With r2SCAN+rVV10, we obtain for In(NH3)2F3 (C2/m) a CBM effective mass of 0.49 m_e.
Calculations on NiPtCu (P4/nmm) with DFT-r2SCAN yield an elastic stiffness C11 of 325 GPa, an elastic stiffness C12 of 142 GPa, an elastic stiffness C13 of 191 GPa, an elastic stiffness C33 of 219 GPa, an elastic stiffness C44 of 125 GPa and an elastic stiffness C66 of 81.6 GPa.